{"formula": "Sn5Ge9", "sg": "Cm", "case": "neutral Sn vacancy (site 2 of 5), 42-atom cell, Ge-rich", "xc": "PBEsol", "formation enthalpy [eV]": 2.2}
{"formula": "HfCoPtIn intermetallic", "sg": "R3m", "case": "neutral Co vacancy, supercell of 32 atoms", "xc": "PBEsol", "average outward breathing displacement of the defect's nearest neighbours [Å]": -0.012, "largest host-atom relaxation distance [Å]": 0.015}
{"formula": "Hf3S4Se2", "sg": "P31m", "case": "2D slab, 4 ML", "xc": "HSEsol", "remark": "doubtful", "ionization potential (IP) [eV]": 6.4}
{"formula": "Pd3PtTe2Se6", "sg": "P1", "xc": "OFR2", "remark": "doubtful: it includes the strain energy of another functional's geometry", "ΔHf [eV per atom]": -0.4}